First-principles data

The (11-2) face of Ni3Rh8 [C2/m, No. 12] was studied in r2SCAN, where its E_vac − E_F equals 4.58 eV.

The (100) face of NiP2 [Pbca, No. 61] (spin-restricted) was studied in r2SCAN, where its E_vac − E_F equals 5.15 eV.